Simulation summary

Q: What does r2SCAN give for ScIr2Ga3 [Cmcm]?
A: The spectral width of the hyperbolic regime is 0.00 eV and the avg. Im ε_inter for λ from 800 to 2500 nm is 31.

Task: estimate the r2SCAN+rVV10 result for Ba2Te3 [I4_1/amd].
Answer: spectral width of the hyperbolic regime 1.03 eV and avg. Im ε_inter for λ from 800 to 2500 nm 5.1

Task: estimate the r2SCAN result for Pd7Cu2 [P-31m].
Answer: spectral width of the hyperbolic regime 0.00 eV and avg. Im ε_inter for λ from 800 to 2500 nm 41

Task: estimate the r2SCAN result for CaMgAg [C2/m].
Answer: spectral width of the hyperbolic regime 0.00 eV and avg. Im ε_inter for λ from 800 to 2500 nm 35

Task: estimate the r2SCAN result for La2Ni4Ga3Sn [P-4m2].
Answer: spectral width of the hyperbolic regime 0.00 eV and avg. Im ε_inter for λ from 800 to 2500 nm 42

Task: estimate the r2SCAN+rVV10 result for BaAu2SnBi [I-4m2].
Answer: spectral width of the hyperbolic regime 0.00 eV and avg. Im ε_inter for λ from 800 to 2500 nm 39

Q: What does r2SCAN give for SrCuGaAl [R3m]?
A: The spectral width of the hyperbolic regime is 0.00 eV and the avg. Im ε_inter for λ from 800 to 2500 nm is 22.

Task: estimate the r2SCAN result for SrIr2Ga2 [P4/nmm].
Answer: spectral width of the hyperbolic regime 0.00 eV and avg. Im ε_inter for λ from 800 to 2500 nm 31